Computed values

LAK on r2SCAN geometries gives an In atom (neighbours O at 2.08, 2.08, 2.10, 2.22 and 2.38 Å; nearest metal Zn at 3.00 Å; 2.56 Å from the defect) at an O vacancy (charge +2; the missing O was bonded to 1 In, 1 Ga and 2 Zn; nearest metals Zn at 2.1 Å, Zn at 2.3 Å, Ga at 2.3 Å, In at 2.6 Å and Ga at 2.9 Å) in a-In–Ga–Zn–O with cation ratio In:Ga:Zn = 1:1:4 (remark: such values missed their lab check, which had only other elements; a learned potential made the glass) a ¹¹⁵In quadrupolar coupling constant C_Q of 322 MHz and an asymmetry parameter of the nuclear quadrupole interaction of 0.34.
r2SCAN + T-matrix gives copper at the aluminum position in α-Al2O3 (uncharged, 2 unpaired e⁻) (remark: not checked against measurements; leaves out scattering by the defect's spin or reorientation) a lowest frequency of resonant phonon scattering, identified from phase shifts, sharp or broad of 9.1 THz.
HSE06 ΔSCF on r2SCAN+rVV10 geometries predicts that a Hf atom (in C4H12HfN2; bonded to 2 N, and to 4 O of the surface) of the adsorbed product of the step O-H* + O-Hf(NMe2)3* → (O)2Hf(NMe2)2* + HNMe2 (earlier: Hf(NMe2)4 binds at O-H and loses NMe2 as HNMe2) on hydroxylated monoclinic ZrO2 (-111) facet with 4.5 μ-OH groups per nm² (surface concentration Γ = 0.75 nm⁻²) (remark: its lab check passed, but had no case like this; its calibration, in a metal, may not carry over; the product may have lower forms; less sure for a transition metal in a compound) has a BE(Hf 4f7/2) relative to E_vac of the surface prior to adsorption (single-line experimental calibration) of 19.89 eV.
r2SCAN meta-GGA gives Sn at the Σ7 (321)[-111] symmetric tilt grain boundary in fcc Ir (substituting for Ir 2.0 Å from the boundary plane, one solute atom per 0.83 nm²) (remark: this method missed its lab check) a segregation energy relative to a substitutional site in bulk Ir (negative = favorable segregation) of -0.50 eV.
HSE06 ΔSCF on r2SCAN+rVV10 geometries gives an O atom (bonded to C; O-C 1.14 Å; one of 2 alike) of intact adsorbed Mo(CO)6 on clean MgO(100) surface (surface concentration Γ = 0.71 nm⁻²) (remark: not checked against measurements; a bond of the surface opens) a shift in O 1s binding energy from O bonded to C in gaseous hexacarbonylmolybdenum of -1.79 eV.
rev-vdW-DF2 gives the band of the torsion of CH3 bonded to C (the higher in wavenumber of 2 such; one mode per cell) at the reacting site after the step SiH3(NiPr2) → SiH3* + NiPr2* on uncovered (0001) face of ruthenium (simulation cell of 1.0 nm²) (remark: such values missed their lab check in r2SCAN+rVV10; the product may have lower forms) an ω_harm of 342 cm-1.
HSE06 on r2SCAN geometries gives an In atom (bonded to 5 O at 2.03 to 2.30 Å) in amorphous In-Ga-O with In:Ga = 2:1 (pristine, quenched model 3) (remark: such values missed their lab check, which had only other elements; a learned potential made the glass) a ¹¹⁵In quadrupolar coupling constant C_Q of -377 MHz.
HSE06 (partly with r2SCAN force constants) + T-matrix gives a vacancy on Ga's site in wurtzite GaN (space group P63mc) (charge -3) (remark: not checked against measurements; the defect's scattering is probably a little low; a charged defect's resonance can depend on the cell's size; a lower structure may have been missed; this charge state may not be the stable one) a lowest frequency of resonant phonon scattering, identified from phase shifts, sharp or broad of 4.2 THz.